Computed values

formula & symmetry & case & method & remark & result \\
\hline
amorphous In-Zn oxide (In:Zn = 1:5) & - & Zn atom (neighbours O at 1.91, 1.92 and 1.94 Å; nearest metal Zn at 2.99 Å; 2.37 Å from the defect) at an O vacancy (charge +2; the missing O was bonded to 4 Zn; nearest metals Zn at 2.0 Å, Zn at 2.4 Å, Zn at 2.4 Å, Zn at 2.5 Å and Zn at 3.2 Å) & HSE06 ΔSCF on r²SCAN geometries & not checked against measurements; a learned potential made the glass; includes a lasting rearrangement of the glass; without the cell's charged background, about 0.2 eV higher per unit of positive charge & core-electron binding energy shift ΔCEBE of Zn 2p from the Zn mean in the defect-free film 0.91 eV \\
silicon carbide & F-43m & coherent twin interface on the (111) plane, periodic rotation twins 35 Å apart, stretched equally by 2% along both in-plane directions & r2SCAN & not checked against measurements; a shift away from the gap comes only from the repetition; not converged with the faults' spacing & calculated BGN -0.060 eV; VBM shift relative to the perfect crystal 0.002 eV; conduction band offset relative to the perfect crystal (positive upward) 0.062 eV \\
tetragonal (P42/nmc) HfO2 with Y on 18.8% of the cation sites and compensating vacancies on 4.69% of the O sites & - & stress-free, one quasi-random Hf26Y6O61 cell & r²SCAN+rVV10 & the tetragonal cell is distorted, and is tetragonal only on average; nearer to cubic than to tetragonal & shortest axis of the pseudocubic unit cell 5.106 angstrom; pseudocubic lattice parameter bpc, with apc ≤ bpc ≤ cpc 5.115 angstrom; longest cell edge in the pseudocubic setting 5.138 angstrom \\
the gas-phase ion-pair formation e⁻ + ZrPhCl3 → ZrPhCl2⁺ (rearranged) + Cl⁻ + e⁻ & - & - & r²SCAN-D4//ωB97X-D3(BJ) & not checked against measurements & thermochemical reaction threshold ΔE(0 K) 8.16 eV \\
a-InGaZnO (In:Ga:Zn = 3:1:1) & - & O atom (bonded to 3 In and 1 Zn; 2.80 Å from the defect) at interstitial H (charge -1; as H on metal; nearest metals In at 1.8 Å, In at 2.2 Å, Ga at 2.9 Å, In at 3.0 Å and Zn at 3.7 Å) & HSE06 on r²SCAN geometries & such values missed their lab check; a learned potential made the glass; usually not the lowest form at this charge; includes a lasting rearrangement of the glass; the sign means little, as η is near 1 & oxygen-17 quadrupolar coupling C_Q 2.17 MHz \\
charge-compensated Gd-doped tetragonal ZrO2 (P42/nmc) with Gd on 12.5% of cation sites and vacancies on 3.12% of O sites & - & epitaxially strained to the (001) plane of the polar phase at -2% biaxial strain, in its own lowest-energy orientation, single Zr28Gd4O62 SQS & r2SCAN & not checked against measurements; the tetragonal cell is distorted, and is tetragonal only on average & average high-frequency dielectric constant ε∞ 4.94 \\
CH3CH2CHCH2 adsorbed on Ru(10-15) & - & - & RPBE//rev-vdW-DF2 & the same calculation in rev-vdW-DF2 missed its lab check & energy of adsorption (negative = exothermic) -0.89 eV; E_f (vs. CH4(g), H2(g)) 2.94 eV \\
amorphous H12Si108 (a-Si:H, 10 at.% H) & - & one Ne atom, at one cell's bottleneck, in a ring of 8 Si atoms, centred 2.29 Å from the nearest atom of the undisturbed glass, closest contact Ne to Si 2.47 Å, at the transition state & r²SCAN+rVV10 & a learned potential made the glass & highest harmonic eigenfrequency of the guest with the glass immobilised 360 cm^-1; 2nd highest harmonic frequency from the guest-only partial Hessian 300 cm^-1 \\
two-atom system of uncharged C and Co in free space & - & head-on impact, CM-frame energies, lowest electronic state obtained & scalar-relativistic MP2 & not checked against measurements; far from CCSD(T), as second order isn't enough & minimum internuclear distance at a collision energy of 1 eV 1.114 angstrom; minimum internuclear distance at a collision energy of 3 eV 1.082 angstrom; minimum internuclear distance at a collision energy of 10 eV 0.996 angstrom \\
Mo (110), bare & - & acetylacetone (enol) adsorbed, supercell area 1.12 nm², p_gas = 10 Pa & transition-state theory on optB88-vdW//r²SCAN+rVV10 & not checked against measurements & common logarithm of the fraction of sites occupied by the intact molecule at equilibrium at 250 °C, disregarding reactions 0.0 \\
aqueous cleavage of the Si-O bond of Si(OH)2-O in the ring Si(OH)2O(SiH2O)3 (a cluster model of SiO2) by HF with H3O⁺ & - & with 3 extra water molecules treated explicitly, 1 mol L⁻¹ preassembled etchant, via an associative pathway & PBE0-D3(BJ)/SMD//B3LYP-D4 & this method missed its lab check & complexation free energy at 25 °C (reactant complex minus separated reactants) 20.1 kJ mol⁻¹; Gibbs free energy of the first transition state (Si-F bond formation and 3 H transfers) relative to the separated reactants at 25 °C 66.9 kJ mol⁻¹; ΔG(separated reactants → intermediate adduct) at 25 °C 34.8 kJ mol⁻¹; Gibbs free energy of TS2 (Si–O bond cleavage with 2 H transfers) relative to the separated reactants at 25 °C 56.1 kJ mol⁻¹; product-complex free energy at 25 °C, referenced to the free reactants 13.7 kJ mol⁻¹ \\
clean 2×1-reconstructed Si(001) surface with one As impurity just beneath the reaction site & - & reaction SiH3CH3(g) → SiH2CH3* + H* (dissociative adsorption) at the two atoms of one dimer (bare Si and bare Si), slab model with a 2.36 nm² lateral cell & r²SCAN+rVV10 & not checked against measurements & reaction energy ΔE, separated reactants → product -2.19 eV \\
gaseous NH⁺ & - & doublet, cation of: imidogen & ωB97X-D3(BJ) & a ground state's spin is unsure & q_Hirshfeld(N) 0.69 e; q_Hirshfeld(H) 0.31 e; integrated spin density on the N atom (Hirshfeld partitioning) 0.97; integrated spin density on the H atom (Hirshfeld partitioning) 0.03 \\
monolayer h-BN & - & etch step F2(g) → F (near the surface, with no covalent bond to it) + F (on 1 B) (F2 breaking its F-F bond), simulation box with 1.35 nm² in-plane area & transition-state theory on RPBE//r²SCAN+rVV10 & not checked against measurements; a spin crossing wasn't calculated & log10 of the forward rate per vacant site (s⁻¹) from the gas at a reactant partial pressure of 1 Torr and 25 °C 1.0; log10 of the forward rate per vacant site (s⁻¹) from the gas at a reactant partial pressure of 1 Torr and 250 °C 2.0; log10 of the forward rate per vacant site (s⁻¹) from the gas at a reactant partial pressure of 1 Torr and 600 °C 2.7; log10 k (k in s⁻¹, reaction from the adsorbed state, 25 °C) 8.8 \\
2H-molybdenum diselenide & P6_3/mmc & substitutional Cl impurity at the Se site (Cl_Se) & r²SCAN+rVV10 & - & nearest-neighbor Cl-Mo distance (charge state 0) 2.48 angstrom; off-center displacement of Cl (charge state 0) 0.07 angstrom; nearest-neighbor Cl-Mo distance (charge state -1) 2.53 angstrom; off-center displacement of Cl (charge state -1) 0.03 angstrom \\
two-atom system of uncharged C and As in free space & - & zero of energy at infinitely separated atoms, lowest electronic state obtained & scalar-relativistic r²SCAN & not checked against measurements & interatomic potential at 0.125 Å 9440.6 eV; interatomic potential at 0.15 Å 6803.4 eV; interatomic potential at 0.2 Å 3869.2 eV; interatomic potential at 0.25 Å 2430.9 eV; interatomic potential at 0.3 Å 1649.6 eV; interatomic potential at 0.35 Å 1160.0 eV \\
H/Si(100)-(2×1) at one H per dimer atom & - & reaction Si-H* + Ru(PhEt)(Et-chd) → Si-Ru(Et-chd)(PhEt·H)* (Ru(PhEt)(Et-chd) = (1-ethyl-1,4-cyclohexadiene)(ethylbenzene)ruthenium), supercell area 1.18 nm², p_gas = 10 Pa & transition-state theory on rev-vdW-DF2//r²SCAN+rVV10 & this method missed its lab check on sticking probabilities; a higher saddle may lie on the way; a lower path may exist; crowded by its periodic images; with estimated vibrations & log10 of the surface reaction rate constant relative to the adsorbed state, k in s⁻¹, T = 250 °C 0.1 \\
gaseous YH(OMe)2 & - & name: hydridodimethoxoyttrium & B2GP-PLYP-D3(BJ)//ωB97X-D3(BJ) & not checked against measurements & vertical ionization potential 8.76 eV; IP_ad (cation rearranges during geometry optimization) 7.26 eV; vertical electron affinity EA_v 0.25 eV; electron affinity (adiabatic) 0.52 eV; vertical detachment energy of the anion 0.68 eV \\
cubic yttrium oxide & Ia-3 & Au interstitial defect (Au_i) & r²SCAN with HSE06 band edges & a lower state may be missing; spin-orbit coupling matters here, and is left out; less sure for a partly filled d or f shell; the carriers may be the host's own; the host's gap may be too narrow; the guest may have taken a host atom's site & (+1/−1) CTL above the VBM 3.47 eV; (+1/−1) CTL below the CBM 2.18 eV \\
aqueous equilibrium [CdF3(H2O)2]⁻ ⇌ [CdF3(OH)]²⁻ + H2O + H⁺ & - & - & DLPNO-CCSD(T)/CBS//B3LYP-D4 plus ωB97M-V/SMD solvation with no outer waters and a literature proton hydration energy & the same calculation in ωB97M-V/SMD missed its lab check; the method's mean absolute error on like measurements is 4.4 log units & dissociation constant (pKa, 25 °C) 13.9 \\
the gas-phase dissociative ionization e⁻ + RuI(CO)4 → RuI(CO)3⁺ + CO + 2 e⁻ & - & - & ωB97M-V//ωB97X-D3(BJ) & not checked against measurements & thermochemical reaction threshold ΔE(0 K) 8.93 eV \\
gaseous SiCl3(OSiH3)⁺ & - & doublet, cation of: trichloro(siloxy)silane & ωB97X-D3(BJ) & - & maximum Hirshfeld net spin (α − β) at any one chlorine centre 0.37; Hirshfeld spin population on the siloxo ligand 0.60 \\
zirconium diboride & P6/mmm & AlB2-type, (10-10)[-12-10] shear, other stress components relaxed & RPBE & - & true shear stress τ at γ = 18.4% 35.1 GPa; true shear stress τ at γ = 19.1% 35.2 GPa; true shear stress τ at γ = 19.7% 35.2 GPa; true shear stress τ at γ = 20.4% 34.5 GPa; true shear stress τ at γ = 21% 33.7 GPa \\
[Ru(NH2OH)(H2O)5]³⁺(aq) + NH2OH(aq) ⇌ [Ru(NH2OH)2(H2O)4]³⁺(aq) + H2O & - & ligand, in any protonation state: hydroxylamine & PBE0-D3(BJ)/SMD//B3LYP-D4 with no outer waters & the same calculation in ωB97M-V/SMD missed its lab check; the method's mean absolute error on like measurements is 8.8 log units & decadic logarithm of the complexation constant at 25 °C 9.9 \\
S substituting for Cu at the metastable form of the coincidence interface of Al-terminated θ-CuAl2(001) with N-terminated WC-type TaN(0001) & - & substituting for Cu 2.2 Å from the interface plane, one solute atom per 1.08 nm², matched at 3:15 surface cells, rotated by 15°, TaN strained by 0.1% and -3.7% & r2SCAN & not checked against measurements; an idealized interface, with no sites tried inside the TaN; the clean interface may be only metastable; a lower structure may exist & segregation energy from substitutional solution in the CuAl2 bulk (negative when the solute is bound) -1.70 eV \\
the gas-phase dissociative electron attachment e⁻ + WCl3Br → WCl2Br⁻ + Cl & - & - & PBE0-D3(BJ)//ωB97X-D3(BJ) & not checked against measurements & thermochemical reaction threshold ΔE(0 K) 1.99 eV \\
fluorine-passivated α-Al2O3(0001) with 15.3 fluorine atoms per nm² & - & reaction Al(CH3)3* → Al vacancy + Al(CH3)3(g) at a top Al atom (originally bonded to 3 O and 3 F), periodic surface cell, 1.37 nm² in area & RPBE//r²SCAN+rVV10 & not checked against measurements & E_des of the etch product -0.53 eV \\
amorphous Ga-Zn oxide (Ga:Zn = 5:1) & - & O atom (neighbours Ga at 1.84 Å (which has 4 O), Ga at 1.88 Å (4 O), Ga at 1.90 Å (5 O); 2.46 Å from the defect) at interstitial H (charge -1; as H on metal; nearest metals Ga at 1.6 Å, Ga at 2.1 Å, Ga at 3.0 Å, Ga at 3.1 Å and Zn at 3.3 Å) & LAK on r²SCAN geometries & such values missed their lab check; a learned potential made the glass; usually not the lowest form at this charge; includes a lasting rearrangement of the glass & oxygen-17 quadrupolar coupling C_Q 5.31 MHz; quadrupole asymmetry parameter η 0.30 \\
(Mg, O)-codoped rock-salt Al0.67Sc0.33N with 8.33% of the cations replaced by Mg and 8.33% of the anions by O & - & fully relaxed, single Al28Sc16Mg4N44O4 SQS & LDA & the same calculation in r2SCAN+rVV10 missed its lab check & energy referenced to the wurtzite polymorph -14.9 meV per formula unit \\
a-InGaZnO (In:Ga:Zn = 5:1:6) & - & In atom (neighbours O at 2.08, 2.13, 2.15, 2.15, 2.26 and 2.37 Å; nearest metal Zn at 3.03 Å; 3.13 Å from the defect) at interstitial H (charge 0; as H on metal; nearest metals Zn at 1.7 Å, In at 2.5 Å, Zn at 3.1 Å, In at 3.1 Å and In at 3.3 Å) & r2SCAN & a learned potential made the glass; the structure isn't a minimum in HSE06; this method's Ga and In couplings were 30 to 70% too small in two measured radicals; the isotropic part lacks core polarization; this form is never the stable one in HSE06 & ¹¹⁵In Fermi contact hyperfine coupling -45.2 MHz; smallest-magnitude eigenvalue of the In-115 hyperfine matrix -44.0 MHz; second-strongest principal hyperfine coupling to the indium-115 nucleus -44.7 MHz; principal hyperfine parameter Aii of ¹¹⁵In (largest in magnitude) -46.8 MHz \\
aluminum nitride & - & C interstitial defect (C_i), spin magnetic moments of 1 and 0 μB in charge states -1 and -2, respectively, metastable in charge state -2 & r2SCAN & such values missed their lab check & free-to-bound emission linewidth at 0 K (hole capture in charge state -2) 0.55 eV \\
Al3Ti & I4/mmm & Al vacancy, site of multiplicity 2 and symmetry 4/mmm, D022 structure & RPBE + dilute-defect thermodynamics with r²SCAN vibrations & the same calculation in r2SCAN missed its lab check on diffusion in compounds & log₁₀ of the thermal-equilibrium defect concentration per lattice site at 400 °C at exact stoichiometry -15.3; lg cd at thermal equilibrium, 400 °C, +0.2 at.% Al off stoichiometry, cd per lattice site -16.9; lg cd at thermal equilibrium, 400 °C, +0.2 at.% Ti off stoichiometry, cd per lattice site -13.8 \\